Calculated properties

| crystal | space group | case | method | remark | result |
|---|---|---|---|---|---|
| the reaction SiH2F* → SiHF* + H* on Si-terminated Mo3Si(110) | - | - | r2SCAN+rVV10//rev-vdW-DF2 | the same calculation in rev-vdW-DF2 missed its lab check; the top lies below the separated reactants or products | activation barrier relative to the adsorbed reactant 0.04 eV |
| rutile tin dioxide | P42/mnm, No. 136 | Al_Sn defect, charge +1, spin 1, about C1 symmetry, nucleus: O with 1 Al at 2.09 Å and 2 Sn at 2.21 to 2.23 Å, with the most spin, mean of 2 alike | HSE06 | - | principal component of A(¹⁷O) with the smallest absolute value 37.1 MHz; principal component of A(¹⁷O) with the second-largest magnitude 39.3 MHz; ¹⁷O A-tensor eigenvalue of largest magnitude -157 MHz; core-polarization contribution to the ¹⁷O isotropic hyperfine coupling constant 57.2 MHz |
| a-SiCN:H (21 at.% H, Si46N32C26H28) | - | one Kr atom, at one cell's bottleneck, in a ring of 6 Si, 3 C and 3 N atoms, centred 0.7 Å from the nearest atom of the undisturbed glass, closest contact Kr to H 2.34 Å | r2SCAN+rVV10 | not checked against measurements; the glass is a bond-switching model; bonds of the glass change | overall permeation barrier along the optimal minimum-energy path (MEP) through the glass, referenced to the isolated gas species 5.23 eV; zero-point energy correction to the permeation barrier 0.03 eV |
| vacuum-separated ZrO2 (112) slab containing 8 cation planes and constructed from the tetragonal structure (space group P42/nmc) | - | indexed on a 3.6 × 3.6 × 5.2 Å cell, with 1 HCl taken up on each face per 37 Å² cell | PBEsol on r2SCAN+rVV10 geometries | not checked against measurements; it may have no barrier to the lower form; only metastable | specific surface energy (mean of both faces, relative to the crystal and free HCl at 0 K) 0.6 J m-2; E_rel w.r.t. monoclinic P21/c bulk and HCl(g) at 0 K 237.9 meV per cation; energy of adsorption on the initially bare film, per HCl (negative when energetically favoured) -2.396 eV |